compound  symmetry  functional  result
(H3O)4K3Li(SO4)4  P1  r²SCAN+rVV10  density ρ 2.29 g cm⁻³; energy relative to competing phases 23 meV atom⁻¹; cohesive energy 4.03 eV atom⁻¹
Cu3AuSc4O12  Pm, monoclinic  r2SCAN  volume 11.1 Å³/atom
CrF4  P41212, tetragonal  r2SCAN  magnetic moment per atom 0.40 Bohr magnetons per atom
BaHfF6  Cmme, orthorhombic  HSE06  volume 15.1 Å³/atom